transition state of the gas-phase oxidative addition Ir(acac)(cod) + CH4 → IrH(acac)(CH3)(cod), singlet path; acac: acetylacetonate, cod: 1,5-cyclooctadiene by ωB97X-D3(BJ) -> breaking carbon–hydrogen bond distance 1.50 Å, C-H Mayer bond order (breaking bond) 0.41, bond-forming Ir···C distance 2.21 Å, Mayer bond order of the developing iridium–carbon bond 0.65, bond-forming Ir···H distance 1.61 Å, Mayer bond order of the developing iridium–hydrogen bond 0.58
transition state of the gas-phase abstraction Ir(EtCp)(CO)2 + Cl → Ir(cyclo[C(CH2CH2)CHCHCHCH])(CO)2 + HCl, reaction path with spin multiplicity 2 by ωB97X-D3(BJ) -> breaking carbon–hydrogen bond distance 1.41 Å, C-H Mayer bond order (breaking bond) 0.41, bond-forming Cl···H distance 1.46 Å, Mayer bond order of the developing chlorine–hydrogen bond 0.63